Computed values

crystal; space group; case; theory; remark; result
amorphous In-Zn oxide (In:Zn = 5:1); -; "O atom (bonded to 4 In; 3.90 Å from the defect) at an O vacancy (charge +2; the missing O was bonded to 4 In; nearest metals In at 2.3 Å, In at 2.7 Å, In at 2.7 Å, In at 2.8 Å and In at 3.4 Å)"; HSE06 on r2SCAN geometries; "such values missed their lab check; a learned potential made the glass"; ¹⁷O quadrupole coupling C_Q (eQV_zz/h) -3.13 MHz
wurtzite GaN; P63mc, hexagonal; B(Ga)–Fe(Ga), charge +1, spin 3, about C1 symmetry, nucleus: Fe with 4 N at 1.94 to 2.06 Å, part of the defect and with the most spin; r2SCAN on HSE06 geometries; "a state with opposed spins is lower; not HSE06's ground state"; local spin population from Voronoi analysis 4.005 electrons